Within GW (G0W0@HSE06), wolframite InNbO4 (+1.5% uniaxial strain along [010], other dimensions held) is found to have a calculated minimum direct band gap of 5.272 eV and a median optical excitation energy of 9.228 eV. Co5Cu2 [No. 12] was studied in PBEsol, where its formation enthalpy equals 0.12 eV atom⁻¹. Within HSE06, K2CaPbBr6 [No. 225] is found to have an a-axis lattice constant of 11.65 Å, a density of 3.384 g/cm3 and a ⟨dNN⟩ of 3.118 Å. Ca3SO6 [R-3] was studied in TASK, where its calculated minimum direct band gap equals 5.464 eV. HgZn6Se7 [No. 160] was studied in HSE06, where its formation enthalpy equals -0.78 eV atom⁻¹. Within HSE06+D3, HRhS2 [Pmn21] (+0.8% biaxial strain in the (010) plane) is found to have a mean atomic volume of 15.9 Å³ per atom. Li2BeSnSe4 [No. 82] was studied in r2SCAN, where its mean atomic volume equals 23.0 Å³ per atom. Ga8TeSe4S3 [No. 156] was studied in LDA (remark: doubtful: the gap is so narrow that the bands may be crossed or inverted), where its calculated minimum direct band gap equals 0.141 eV.